Cs6TlTe2 (cesium thallium telluride) [R-3m] | PBE | formation energy: -0.69 eV per atom
FeAlO2(OH)2 [Fdd2] | HSE06 | calculated least direct gap: 3.66 eV
ThMnSbN [P4/nmm] | r2SCAN | largest atomic moment: 4.05 μB | magnetisation: 0.00 T | lead of parallel spins over the best other order: -343 meV per magnetic atom
ThNbN2 (thorium niobium nitride) [Pnma] | r2SCAN | formation energy: -1.59 eV per atom
defect chalcopyrite CdAl2Te4 [I-4] | HSE06 | calculated band gap: 2.52 eV
Na2CrTe2 (sodium chromium telluride) [Immm] | r2SCAN | calculated least direct gap: 1.57 eV
RuRh3B4 (ruthenium rhodium boride) [Pmm2] | r2SCAN | formation energy: -0.39 eV per atom
Zr2SnC MAX phase [P63/mmc] | r2SCAN | density: 7.19 g/cm³ | energy above competing phases: -17 meV/atom | cohesive energy: 6.44 eV/atom | states at Fermi level: 0.39 per eV per atom [lab value: density = 7.16 g/cm³]
MgZnF4 (magnesium zinc fluoride) [I41/a] | r2SCAN+rVV10 | density: 4.32 g/cm³ | energy above competing phases: 85 meV/atom | cohesive energy: 4.33 eV/atom
intermetallic SrCo2Al9 [P6/mmm] | r2SCAN | volume: 17.3 Å³ per atom
UIrPtSi2 [P4/nmm] | r2SCAN | volume: 17.2 Å³ per atom
ThOBr2 [P63/mmc] | rev-vdW-DF2 | volume: 25.1 Å³ per atom
Pt6Al3Si (platinum aluminum silicide) [Pmn21], no spin | PBE | formation energy: -0.81 eV per atom
ZrIrH7 (zirconium iridium hydride) [C2/m] | r2SCAN | volume: 9.7 Å³ per atom
LiGaS2 [Pmc21] | HSE06 | calculated band gap: 3.40 eV [lab value: LiGaS2 (Pna21): band gap = 4.15 eV]
pyrochlore NaSbO3 | r2SCAN+rVV10 | formation energy: -1.79 eV per atom